| formula | symmetry | system | theory | remark | result | expt. |
|---|---|---|---|---|---|---|
| CuCa3N2O | P4/mmm | (110) surface plane, 9.8 Å thick | r2SCAN+rVV10 | - | density of states within about 0.2 eV of the Fermi level 0.594 states/eV per atom | - |
| CoOsBaO6 | P312 | neutral native Os interstitial, 27-site supercell | DFT-PBEsol | - | calculated gap between filled and empty levels 0.000 eV | - |
| Al2GaInN4 | P-42c | Ge at the In position, on 1 of 4 sublattice sites | PBEsol+D3(BJ) | doubtful: it includes the strain energy of another functional's geometry | substitution energy 0.85 eV | - |
| Zr10Si7 | P-31m | neutral C at an interstitial site, 34-site supercell | DFT (LDA) | - | density of states within about 0.4 eV of the Fermi level 0.608 states/eV per atom | - |
| AuRh2Mg8 | C2/m | (001) surface plane, 18.5 Å thick | DFT-HSE06 | - | calculated band gap 0.00 eV | - |
| Heusler SnCuRh2 | - | (110) surface plane, 4.3 Å thick | DFT-HSE06 | - | work function 4.84 eV | - |
| Zn3Hf3N | Fd-3m | Ga at the Zn position (12-fold site), on 1 of 12 sublattice sites | AM05 | - | density of states within about 0.4 eV of the Fermi level 0.581 states/eV per atom | - |
| TiDyGe | - | slab model of the (001) surface, roughly 8 Å in thickness, outermost Dy sites occupied by Sc | LDA (VWN) | - | net moment 0.00 μB per atom | - |
| Al6CuPt3 | P3m1 | (11-20) surface plane, 8.4 Å thick | DFT-HSE06 | doubtful: it includes the strain energy of another functional's geometry | surface energy 1.49 J/m² | - |
| Sn2Ti2ZrS10 | - | nanosheet | DFT-PBEsol | - | ionization potential 6.36 eV | - |
| PbI2 | - | Ag at the Pb position in a sheet, on 1 of 12 sublattice sites | DFT-r2SCAN | doubtful: differences from other cells or methods may come from unequal k-meshes, smearings or other settings | calculated widest gap near the Fermi level 2.758 eV; calculated gap between filled and empty levels 0.000 eV | - |
| Al5Ga3N7As | Cm | neutral N monovacancy (site 1 of 7), 32-site supercell, all Δμ = 0 relative to the elemental phases | DFT-r2SCAN | - | defect formation energy 5.53 eV | - |
| MnKCl3 | P21/m | - | LDA+U | not the ground state | largest spin moment on one atom 4.717 μB | MnKCl3 (orthorhombic, Pnma): ordered moment 3.78 μB (for Mn, 1.4 K) |
| CaOF | C2/m | N at the O position, on 1 of 8 sublattice sites | r2SCAN+D4 | - | net spin moment of the cell 1 μB; largest spin moment on one atom 0.393 μB | - |
| PdK2S2 | Cmc21 | (010) surface plane, 22.9 Å thick | HISS+SOC | - | calculated smallest direct gap 2.185 eV | - |
| InRh4Se8 | I-4m2 | Te at the Se position (4-fold site), on 1 of 16 sublattice sites | DFT-r2SCAN | - | lattice constant a 7.473 Å; lattice constant c 10.84 Å; mean distance from the doped site to its 4 nearest neighbours 2.687 Å; change in volume per atom 1.526 % | - |
| Sn6AuNi3 | C2/m | - | DFT-HSE06 | - | density of states within about 0.4 eV of the Fermi level 0.305 states/eV per atom | - |
| IrRbTe2 | R-3m | (11-20) surface plane, 8.2 Å thick | DFT-PBEsol | - | ionization potential 3.37 eV | - |
| Al4ZnMgO8 | Amm2 | - | v2-sregTM | doubtful | hole mass (harmonic mean over directions) 2.010 m_e | - |
| RuBaO3 | Imma | - | DFT-PBEsol | - | density of states within about 0.4 eV of the Fermi level 0.611 states/eV per atom; spin polarisation near the Fermi level 0.41 % | - |
| Cu8BaP4 | P-1 | Au at the Cu position (11-fold site), on 1 of 16 sublattice sites | r2SCAN+SOC | doubtful: it includes the strain energy of another functional's geometry | substitution energy 0.60 eV | - |
| Sr3PtPd8 | C2/m | Ag substituting for Pd (7-fold site), 1 in 24 | OFR2 | - | density of states within about 0.4 eV of the Fermi level 0.623 states/eV per atom | - |
| WTa2Ge3Si3 | C2 | - | DFT-HSE06 | - | density of states within about 0.4 eV of the Fermi level 0.215 states/eV per atom | - |
| ZnBaO2 | Pnma | N at the O position (3-fold site), on 1 of 16 sublattice sites | DFT-HSE06 | - | calculated gap between filled and empty levels 1.943 eV; net spin moment of the cell 1 μB; largest spin moment on one atom 0.524 μB | - |